Simulation summary

Calculations on the (10-10) surface of Mg2IrAl3 (P63/mmc) (4.5 Å film) with r²SCAN yield a surface energy of 1.09 J/m2.
With GGA-PBEsol, we obtain for tetragonal Ag2In2Sn(101) (P4/mbm) (9.1 Å thick film) a work function of 4.08 eV.
With LAK, we obtain for Sr3SnGe2F18 (R32) (remark: doubtful: it includes the strain energy of another functional's geometry) a mixing energy relative to SrSnF6 and SrGeF6 in the P312 structure of -11.74 meV per atom.
Calculations on rhombohedral Ge4S3SnTe2(11-20) (R3m) (4.0 Å thick film) with HSE yield an electron affinity of 3.66 eV.
With r²SCAN, we obtain for ZnHfN2 (P3m1) a unit-cell parameter a of 3.246 Å and a lattice constant c of 5.281 Å.
Calculations on tetragonal MoN4Ti4(001) (I4/m) (8.4 Å thick film) with GGA-PBEsol yield a surface energy of 1.81 J/m2.
With PET-OMat-S (machine-learned potential), we obtain for orthorhombic Al6Rh5Ru (Immm) a Voigt–Reuss–Hill shear modulus of 112.6 GPa, a VRH-averaged elastic modulus E of 282.8 GPa, a Poisson's ratio (Voigt–Reuss–Hill average) of 0.256, a speed of sound (longitudinal, polycrystalline) of 6.553 km/s, a S-wave velocity of the polycrystalline material of 3.755 km/s and a Debye temperature from elastic constants of 522.0 K.
With r²SCAN, we obtain for the neutral point defect Sb(Pd) (site 3 of 5) in tetragonal Au3Pd12Sb (P4/mmm) (relative to the pure elements, supercell of 32 atoms) a formation energy E_f of -1.01 eV.
Calculations on the point defect B(Si) (site 1 of 5) in trigonal ordered Sn0.1875Si0.3125Ge0.5 (P3m1) (1/15 substitution) with GGA-PBEsol yield an energy of substitution of 1.10 eV.
With SevenNet-l3i5 (machine-learned potential), we obtain for the neutral point defect Cu(i) in orthorhombic CuK2N6O12Pb (Fmmm) (relative to the pure elements, supercell of 44 atoms) a formation energy E_f of 1.59 eV.
With r²SCAN, we obtain for HfPtAl (P-62m) a unit-cell parameter a of 7.028 Å, a lattice constant c of 3.666 Å, a density ρ of 12.72 g/cm³, an average nearest-neighbour interatomic distance of 2.669 Å and a shortest nearest-neighbor distance of 2.563 Å.
With GGA-PBEsol, we obtain for the neutral point defect Ga(Rh) in cubic CoGaRhZn (F-43m) (relative to the pure elements, supercell of 32 atoms) (remark: doubtful) a formation energy E_f of 1.39 eV.
With rSCAN, we obtain for hexagonal B7PTa4 (P6/mmm) (far configuration) a N(E) within ~0.4 eV of EF of 0.325 states/eV per atom.
Calculations on tetragonal CaMnRuSi2 (I-4m2) with HSE yield a magnetic moment per atom of 0.61 Bohr magnetons per atom.
With GGA-PBEsol, we obtain for trigonal FePdTe2(10-10) (P-3m1) (10.3 Å thick film) a work function of 4.72 eV.
With r²SCAN, we obtain for the neutral point defect Cu(i) in monoclinic barium carbonate (relative to the pure elements, supercell of 40 atoms) a formation energy E_f of 4.33 eV.